Q: What does HSE give for a substitutional fluorine impurity at the oxygen site in zircon (O4SiZr) (net magnetization 1 μB (q = 0), 0 μB (q = -1), metastable geometry for q = 0) (remark: one charge is never the lowest (negative U); such values missed their lab check)?
A: The emission linewidth at 0 K for hole capture by the -1 charge state is 0.75 eV.

Q: What does HSE give for a substitutional chromium impurity at the aluminum site in zinc-blende AlAs (overall spin moment 2 μB when the defect charge is +1, 3 μB when it is 0) (remark: may be a broken-symmetry spin state; such values missed their lab check)?
A: The emission FWHM at 0 K for electron capture in charge state +1 is 0.15 eV.

Task: estimate the HISS result for a substitutional selenium impurity at the oxygen site in monoclinic O2Zr (O site type: 3 × Zr at mean 2.09 Å, spin polarization 1 μB at q = +3 and 0 μB at q = +2) (remark: it has rearranged away from the named sites; one charge is never the lowest (negative U); such values missed their lab check).
Answer: emission FWHM at 0 K for electron capture in charge state +3 0.55 eV

Q: What does DD-r²SCAN give for a substitutional nickel impurity at the boron site in cubic AsB (space group F-43m, cubic) (overall spin moment 2 μB when the defect charge is -1, 1 μB when it is -2) (remark: such values missed their lab check)?
A: The emission linewidth at 0 K for hole capture by the -2 charge state is 0.14 eV.

Task: estimate the HISS result for a nitrogen-on-boron antisite in cubic BN (net magnetization 1 μB (q = -1), 0 μB (q = -2), metastable geometry for q = -2) (remark: such values missed their lab check).
Answer: emission linewidth at 0 K for hole capture by the -2 charge state 0.60 eV

Q: What does r²SCAN give for Au on Si's site next to interstitial vanadium (V, which isn't a vacancy) in diamond cubic Si (space group Fd-3m) (net spin 1 μB at charge +1 and 2 μB at charge 0) (remark: may be a broken-symmetry spin state; such values missed their lab check)?
A: The emission FWHM at 0 K for electron capture in charge state +1 is 0.06 eV and the emission linewidth at 0 K for hole capture by the 0 charge state is 0.04 eV.

Task: estimate the HSE result for a substitutional chromium impurity at the zinc site in zinc-blende SZn (space group F-43m, cubic) (overall spin moment 4 μB when the defect charge is 0, 5 μB when it is -1) (remark: such values missed their lab check).
Answer: emission FWHM at 0 K for electron capture in charge state 0 0.20 eV and emission linewidth at 0 K for hole capture by the -1 charge state 0.20 eV

Q: What does DD-r²SCAN give for a substitutional iron impurity at the lanthanum site in hexagonal La2O3 (space group P-3m1, trigonal) (overall spin moment 6 μB when the defect charge is +1, 5 μB when it is 0) (remark: such values missed their lab check)?
A: The emission FWHM at 0 K for electron capture in charge state +1 is 0.47 eV.

Q: What does HISS give for Li on Ga's site next to Sc on Ga's site in wurtzite GaN (space group P63mc) (net spin 1 μB at charge -1 and 0 μB at charge -2) (remark: such values missed their lab check)?
A: The emission FWHM at 0 K for electron capture in charge state -1 is 0.49 eV and the emission linewidth at 0 K for hole capture by the -2 charge state is 0.44 eV.

Task: estimate the HISS result for a vacancy of O next to a vacancy of O in alpha-Al2O3 (space group R-3c) (net spin 0 μB at charge 0 and 1 μB at charge -1) (remark: such values missed their lab check).
Answer: emission linewidth at 0 K for hole capture by the -1 charge state 0.65 eV

Task: estimate the r²SCAN result for a complex of substitutional beryllium and the vacancy in diamond (C) (overall spin moment 2 μB when the defect charge is -2, 1 μB when it is -3) (remark: an unsure charge correction; such values missed their lab check).
Answer: emission linewidth at 0 K for hole capture by the -3 charge state 0.17 eV

Task: estimate the r²SCAN result for a vacancy of Mg in MgO (space group Fm-3m) (net spin 3 μB at charge +1 and 2 μB at charge 0) (remark: one charge would lose its carrier to a band; depends on the cell's size; such values missed their lab check).
Answer: emission FWHM at 0 K for electron capture in charge state +1 0.47 eV

Task: estimate the DD-r²SCAN result for a complex of a substitutional carbon impurity at the oxygen site and hydrogen in an interstitial position in ordered Hf0.5Zr0.5O2 (space group Pc, monoclinic) (O site, 1 Hf + 2 Zr neighbours at a mean 2.11 Å, net moment 0 μB at charge +1 and 1 μB at charge 0) (remark: a lower electronic state was found; one charge is never the lowest (negative U); one vibration describes it poorly; the host also self-traps holes; such values missed their lab check).
Answer: emission linewidth at 0 K for hole capture by the 0 charge state 0.48 eV

Task: estimate the HSE result for a substitutional selenium impurity at the oxygen site in beta-Ga2O3 (O site type: 3 × Ga at mean 1.91 Å, spin polarization 1 μB at q = +1 and 0 μB at q = 0) (remark: one charge is never the lowest (negative U); such values missed their lab check).
Answer: emission FWHM at 0 K for electron capture in charge state +1 0.53 eV

Task: estimate the DD-r²SCAN result for Sb on Ga's site in zinc-blende GaSb (space group F-43m) (net spin 1 μB at charge +1 and 0 μB at charge 0) (remark: such values missed their lab check).
Answer: emission linewidth at 0 K for hole capture by the 0 charge state 0.06 eV

Q: What does r²SCAN give for B on Si's site next to Mg on Si's site in 4H-SiC (space group P63mc) (on the quasi-cubic site of Si and the quasi-cubic site of Si, net spin 3 μB at charge 0 and 2 μB at charge -1, in a metastable form at charge -1) (remark: the spin is unsure; such values missed their lab check)?
A: The emission FWHM at 0 K for electron capture in charge state 0 is 0.28 eV.